crystal, symmetry, system, functional, remark, result, observed
trigonal C4Si3Ti, "P3m1, trigonal", -, DFT-PBE, -, m_e* 0.99 mₑ, -
monoclinic C4KY (010), "C2/m, monoclinic", 3.9 Å film, DFT (LDA), -, ionisation energy 6.2 eV, -
β-germanium(IV) nitride, -, -, PBE+D3, doubtful: it includes the strain energy of another functional's geometry, E_form 0.0 eV per atom, Ge3N4 (phase not stated): formation enthalpy -15.1 kcal/mol (298 K)
tetragonal C2GeSi3 (100), "I-4m2, tetragonal", 4.9 Å film, DFT-PBEsol, -, workfunction 5.0 eV, -